DFT results

Crystal & System & Functional & Remark & E$_{a}$ for diffusion [eV] \\
\hline
added chlorine atom in amorphous W$_{2}$C & zero-point energy omitted, average of the model structures & PBEsol on rescaled r2SCAN geometries & not checked against measurements; the glass itself settled at a saddle, which makes this unsure; a most stable site has a host atom moved to another place, and a lower one may have been missed; a site's energy may be too low, if the glass itself settled; for H in metallic glasses such barriers are mostly above the measured ones; a learned potential made the glass & 3.57 \\